Simulation summary

According to LDA, a neutral Li interstitial in InAl2NP2 [I-4m2] (30-atom cell, from the pure elements) (remark: doubtful: it includes the strain energy of another functional's geometry) has a defect formation energy of -0.31 eV.